* Si–Si bond cleavage by aqueous HF2⁻ at the (100)-like SiF2-Si edge site of the H-terminated Si10 cage cluster, 3 additional explicit H₂O, etchant at 1 mol L⁻¹, associative reaction path: r²SCAN-D4/SMD//B3LYP-D4 (remark: this method missed its lab check; rough, as its top isn't a saddle) Gibbs free energy barrier at 25 °C (largest rise from the reactants or any preceding minimum) 40.7 kJ mol⁻¹, decadic logarithm of the Eyring–Polanyi rate per bond in s⁻¹ at 25 °C with etchant at 1 mol dm⁻³ 5.7
* *CH3N(CH2)CHC(CH2)O + *O → *CH2N(CH2)CHC(CH2)O + *OH on Cu(111): harmonic transition-state theory on optB88-vdW//rev-vdW-DF2 (remark: the same calculation in rev-vdW-DF2 missed its lab check on barriers) log10 of the forward rate constant in s⁻¹ at 200 °C, per site at unit coverages 7.5, log10 of the forward rate constant in s⁻¹ at 300 °C, per site at unit coverages 8.4, log10 of the forward rate constant in s⁻¹ at 400 °C, per site at unit coverages 9.0, log10 kb (s⁻¹ per site, unit coverages) at 300 °C 9.1
* pseudomorphic Os on Ag(110): RPBE (remark: the same calculation in r2SCAN+rVV10 missed its lab check on wetting; two layers have merged into one denser, buckled layer; a layer relaxed to another structure in this method) layer 3 addition energy per atom, relative to the equilibrium bulk metal 0.59 eV
* reaction Si(CH3)(OC(CF3)(CHC(CF3)(O)))* → hfac* + SiCH3* on Ir(111), hfac: hexafluoroacetylacetonate: r²SCAN+rVV10//rev-vdW-DF2 (remark: the same calculation in rev-vdW-DF2 missed its lab check) activation energy (Ea) relative to the adsorbed reactant state 0.68 eV
* N vacancy near the Si3N4/polar-GaN interfaces, 6.0 Å into the GaN from interface 2, the N face, (000-1), of GaN against Si3N4, total charge +1, reaction: the N vacancy + H2 → 2 H on its cations: HISS + transition-state theory with a kT/h prefactor (remark: one path at one site in one model; the H2 is bound to the site; not checked against measurements) log10 k_−1 (k_−1 in s⁻¹, reverse step, ZPE-corrected) at 125 °C -13.8, log10 k_−1 (k_−1 in s⁻¹, reverse step, ZPE-corrected) at 400 °C -2.7
* gas-phase dissociation Fe(acac)⁺ → Fe⁺ + acac, acac: acetylacetonato: ωB97M-V//ωB97X-D3(BJ) (remark: not checked against measurements; a ground state's spin is unsure) energy of dissociation at 0 K 5.22 eV
* wurtzite ZnO in P63mc, Li on Zn's site next to Mg on Zn's site, charge -1, atom: O with 1 Mg at 1.92 Å, 2 Zn at 1.92 Å and 1 Li at 1.98 Å, 1.9 Å from the defect: DFT (r2SCAN) QTAIM atomic charge of O in the ground state -1.39 e, change in O Bader charge relative to the perfect crystal -0.12 e
* Si3Ge in the P-4m2 structure with 4.17% Sn occupancy of the Si sublattice (1.5×10²¹ cm⁻³), ordered alloy, periodic array of neutral dopants, site beside 2 Si and 2 Ge, at the undoped r2SCAN lattice, site symmetry mm2, no spin-orbit coupling: TASK on r²SCAN geometries (remark: not checked against measurements; another form is close in energy, and other methods may prefer it) zone-folding-corrected conduction-band group velocity relative to the undoped band's, at the Fermi level that one electron per dopant would give 1, conduction-band unfolding weight at the nominal Fermi energy for one electron per impurity 97 %, Sn character of the conduction band at the Fermi level corresponding to one electron per dopant 3.9 %, host CB weight on the substitution site before doping (at EF for one electron per dopant) 3.0 %
* clean TiN(100) surface, surface N atom (bonded to 5 Ti, and to Hf of the adsorbate; level with the adsorbate-free surface's top heavy atom) beside the adsorbed product of the step HfCl3* → HfCl2* + Cl* (earlier: HfCl4 dissociates at its bond to Cl), adsorption density 0.86 nm⁻²: r²SCAN ΔSCF on r²SCAN+rVV10 geometries (remark: its lab check passed, but had no case like this; the product may have lower forms) N 1s core-level binding energy (CLBE, Fermi-level reference, aligned to one measured peak) 397.40 eV, N 1s BE shift from the substrate signal 0.18 eV, initial-state contribution to the N 1s core-level shift relative to the substrate peak 0.03 eV, N 1s core-level shift from the substrate line (final-state part only) 0.15 eV
* Sr-doped 180° (010) domain wall (Sr on the Hf site) in the polar orthorhombic Pca2_1 phase of HfO2, defect of charge -2 at (0, 0, 0) in paraelectric parent coordinates, one per 53 Å² of wall, tetragonal pattern unreversed, polar layers unshifted, oxygen staying within its cation tetrahedron as the wall advances: PBEsol on r²SCAN+rVV10 geometries (remark: not checked against measurements) barrier to domain-wall motion in the defect-free reference, same wall area 0.234 eV
* H2O* + Br* → HBr* + OH* on Mo(110) (6.2 Br/nm² precoverage), supercell area of 1.12 nm²: optB88-vdW//rev-vdW-DF2 (remark: the same calculation in rev-vdW-DF2 missed its lab check on clean surfaces' barriers; the barrier may be too high, as the path starts above the reactants' lowest state; the saddle is mainly another motion than the bond's breaking) transition-state energy relative to the separately adsorbed reactants 1.63 eV, Ea,rev (from separately adsorbed products) 0.59 eV, transition-state destabilisation relative to the clean surface, both energies referenced to the gas (positive = less stable) 0.60 eV
* CH2CHOH on Pt(111): rev-vdW-DF2 shortest C–Pt bond length between adsorbate and surface 2.10 Å, C-H bond length of the adsorbed species 1.10 Å, C-C bond length of the adsorbed species 1.49 Å, C-O bond length of the adsorbed species 1.38 Å, O-H bond length of the adsorbed species 0.98 Å
* clean Cu2O(111) surface, surface O atom (bonded to 4 Cu; 1.1 Å below the surface's top heavy atom; one of 4 alike): r²SCAN ΔSCF on r²SCAN+rVV10 geometries (remark: its lab check passed, but had no case like this; another termination may be more stable; the surface is metastable, as it has a lower form) O 1s ionization potential (IP, relative to vacuum, aligned to one experimental line) 536.13 eV, O 1s BE shift from the substrate signal 0.40 eV, initial-state contribution to the O 1s core-level shift relative to the substrate peak 0.25 eV, O 1s core-level shift from the substrate line (final-state part only) 0.15 eV
* a 4-atom Ti cluster on bare AlN(10-10), unreacted with the surface: DFT-PBEsol (remark: the same calculation in r2SCAN+rVV10 missed its lab check; the flat form isn't level) energy of the heaped or upright form less the flat-lying form 1.96 eV
* amorphous In-Ga-Zn oxide (In:Ga:Zn = 1:1:4), O atom (bonded to 4 Zn; 3.86 Å from the defect) at an O vacancy holding two H (charge 0; as two H on metals; the missing O was bonded to 1 Ga and 2 Zn; nearest metals Zn at 1.8 Å, Zn at 1.9 Å, Ga at 2.4 Å, Zn at 3.3 Å and Ga at 3.3 Å): HSE06 on r²SCAN geometries (remark: such values missed their lab check; a learned potential made the glass; the sign means little, as η is near 1) ¹⁷O quadrupole coupling constant (C_Q) 2.44 MHz
* near-interfacial V_O defect with one N atom added, a-HfO2 on a-InGaZn4O7, 6.7 Å from interface 1 on the amorphous InGaZn4O7 side: HISS (remark: one site in one model; not checked against measurements) energy gain on capture of a free N atom (positive if bound) without change of the charge state 0 4.03 eV